First-principles data

SevenNet-0+D3(BJ) (machine-learned potential) predicts that rhombohedral ordered Mg$_{0.2}$Cd$_{0.4}$Zn$_{0.4}$O (space group #160) (-2% biaxial strain in the (10-10) plane) has a lowest optical phonon at the zone centre (negative if imaginary) of 33.56 cm⁻¹.

GW (G0W0@HSE06) predicts that tetragonal ordered AuBr$_{0.5}$I$_{0.5}$ (space group #113) (+1% uniaxial strain along [110], other dimensions held) has a calculated band gap of 2.65 eV.

DFT (r2SCAN) gives L12 Pt$_{3}$Cu (space group #221) an electron-phonon coupling constant λ of 0.332 and an electrons' mean free path at 300 K of 10.51 nm.

MACE-MPA-0 (machine-learned potential) gives Sr2PtCu (space group R3m) a bulk modulus of 22 GPa.

DFT (r2SCAN) predicts that triclinic Cs2 K1 La3 Se1 Te5 (space group #1) has a calculated band gap of 2.08 eV.

SCAN+rVV10 predicts that orthorhombic Ca1 Mg2 S3 (space group #71) has a formation energy of -1.96 eV per atom.

DFT (PBEsol) gives Mo4ZnInC2 (space group P-6m2) a bulk modulus of 193 GPa.

MS0 gives orthorhombic Mo1 V3 (space group #71) a calculated band gap of 0.00 eV.